Simulation summary

Q: What does r²SCAN give for SrAg$_2$ZnIn (#44)?
A: The real permittivity ε′ at 633 nm is -17 and the imaginary part of the dielectric constant at a wavelength of 633 nm is 14.

Task: estimate the r²SCAN result for Ti$_2$NbRu (#123).
Answer: real permittivity ε′ at 633 nm 5.6 and imaginary part of the dielectric constant at a wavelength of 633 nm 24

Q: What does r2SCAN+rVV10 give for Rb2SbBr6 (Fm-3m)?
A: The real permittivity ε′ at 633 nm is 4.2 and the imaginary part of the dielectric constant at a wavelength of 633 nm is 0.93.

Q: What does r²SCAN give for Ca$_2$Au$_4$ZnGa$_3$ (#115)?
A: The real permittivity ε′ at 633 nm is -15 and the imaginary part of the dielectric constant at a wavelength of 633 nm is 19.

Task: estimate the r²SCAN result for RuIrGa$_2$ (#123).
Answer: real permittivity ε′ at 633 nm 5.2 and imaginary part of the dielectric constant at a wavelength of 633 nm 9.5

Task: estimate the r²SCAN result for SrIrGa$_3$ (#63).
Answer: real permittivity ε′ at 633 nm -5.2 and imaginary part of the dielectric constant at a wavelength of 633 nm 25

Task: estimate the r²SCAN result for CaPdAu$_{11}$ (#12).
Answer: real permittivity ε′ at 633 nm -8.3 and imaginary part of the dielectric constant at a wavelength of 633 nm 12

Q: What does r²SCAN give for Sc$_4$IrAl$_3$ (#47)?
A: The real permittivity ε′ at 633 nm is 4.3 and the imaginary part of the dielectric constant at a wavelength of 633 nm is 27.

Q: What does r²SCAN give for Y$_2$ZrRh$_2$ (#71)?
A: The real permittivity ε′ at 633 nm is -2.3 and the imaginary part of the dielectric constant at a wavelength of 633 nm is 21.

Task: estimate the r²SCAN result for Ba3Cu2Zn (P4/mmm).
Answer: real permittivity ε′ at 633 nm 0.16 and imaginary part of the dielectric constant at a wavelength of 633 nm 6.0

Q: What does r²SCAN give for LaMnCuGe$_2$ (#119)?
A: The real permittivity ε′ at 633 nm is 5.8 and the imaginary part of the dielectric constant at a wavelength of 633 nm is 20.

Task: estimate the r2SCAN+rVV10 result for ordered Y$_2$Te$_{2.5}$Se$_{0.5}$ (#12).
Answer: real permittivity ε′ at 633 nm 16 and imaginary part of the dielectric constant at a wavelength of 633 nm 3.8

Task: estimate the r²SCAN result for ScNi$_3$Zn$_2$ (#191).
Answer: real permittivity ε′ at 633 nm -11 and imaginary part of the dielectric constant at a wavelength of 633 nm 13

Task: estimate the r²SCAN result for LaMg$_2$Pd$_9$ (#123).
Answer: real permittivity ε′ at 633 nm 1.2 and imaginary part of the dielectric constant at a wavelength of 633 nm 17

Q: What does r²SCAN give for Y$_3$Cu$_3$Ga$_8$ (#12)?
A: The real permittivity ε′ at 633 nm is -1.6 and the imaginary part of the dielectric constant at a wavelength of 633 nm is 26.

Task: estimate the r²SCAN result for TiPd5Au4 (C2/m).
Answer: real permittivity ε′ at 633 nm -14 and imaginary part of the dielectric constant at a wavelength of 633 nm 24

Q: What does r²SCAN give for CrRhAl$_2$ (#225)?
A: The real permittivity ε′ at 633 nm is 6.0 and the imaginary part of the dielectric constant at a wavelength of 633 nm is 12.

Q: What does r²SCAN give for YTi$_2$Pt$_2$ (#139)?
A: The real permittivity ε′ at 633 nm is 3.0 and the imaginary part of the dielectric constant at a wavelength of 633 nm is 20.

Task: estimate the r2SCAN+rVV10 result for Ta$_2$MoS$_6$ (#12).
Answer: real permittivity ε′ at 633 nm 13 and imaginary part of the dielectric constant at a wavelength of 633 nm 7.4

Task: estimate the r²SCAN result for Sr$_2$PdCu$_6$Si (#166).
Answer: real permittivity ε′ at 633 nm -8.0 and imaginary part of the dielectric constant at a wavelength of 633 nm 15

Q: What does r²SCAN give for Cs$_2$Al$_2$GeSi (#99)?
A: The real permittivity ε′ at 633 nm is 14 and the imaginary part of the dielectric constant at a wavelength of 633 nm is 6.6.

Q: What does r2SCAN+rVV10 give for Sr$_2$Rh$_3$PtBi$_4$ (#115)?
A: The real permittivity ε′ at 633 nm is -2.5 and the imaginary part of the dielectric constant at a wavelength of 633 nm is 11.

Task: estimate the r²SCAN result for RhPt2Ge4 (C2/m).
Answer: real permittivity ε′ at 633 nm 2.2 and imaginary part of the dielectric constant at a wavelength of 633 nm 22

Q: What does r²SCAN give for Sc$_4$Ni$_2$Ir (#166)?
A: The real permittivity ε′ at 633 nm is -0.50 and the imaginary part of the dielectric constant at a wavelength of 633 nm is 12.

Task: estimate the r²SCAN result for Au$_6$GaGe (#2).
Answer: real permittivity ε′ at 633 nm -13 and imaginary part of the dielectric constant at a wavelength of 633 nm 23

Q: What does r²SCAN give for Rh6IrPt (P4/mmm)?
A: The real permittivity ε′ at 633 nm is -37 and the imaginary part of the dielectric constant at a wavelength of 633 nm is 33.

Task: estimate the r²SCAN result for Ag$_6$ZnGa$_2$ (#12).
Answer: real permittivity ε′ at 633 nm -19 and imaginary part of the dielectric constant at a wavelength of 633 nm 13

Task: estimate the r²SCAN result for Tm$_2$Pt (#62).
Answer: real permittivity ε′ at 633 nm 3.0 and imaginary part of the dielectric constant at a wavelength of 633 nm 18

Task: estimate the r²SCAN result for Ti2IrPt (P4/mmm).
Answer: real permittivity ε′ at 633 nm 4.2 and imaginary part of the dielectric constant at a wavelength of 633 nm 34

Task: estimate the r²SCAN result for SrAg2Ga (Pnma).
Answer: real permittivity ε′ at 633 nm -5.1 and imaginary part of the dielectric constant at a wavelength of 633 nm 22

Q: What does r²SCAN give for SrAg$_4$Ga$_2$ (#65)?
A: The real permittivity ε′ at 633 nm is -11 and the imaginary part of the dielectric constant at a wavelength of 633 nm is 12.

Task: estimate the r²SCAN result for Hf$_3$Ni$_2$RhGa$_3$ (#189).
Answer: real permittivity ε′ at 633 nm 15 and imaginary part of the dielectric constant at a wavelength of 633 nm 19